r²SCAN predicts that a substitutional Na impurity at the Sr site (3-fold site) in hexagonal Cl2 H12 Sr7 (P6̄, hexagonal) (1-in-14 replacement) has a cell spin magnetic moment of 0.997 μB and a largest local magnetic moment (spin contribution) of 0.026 μB. GGA-PBEsol gives the (100) surface of SrAuBi2 (P4/nmm) (9.5 Å film) a surface energy per unit area of 0.52 J m-2.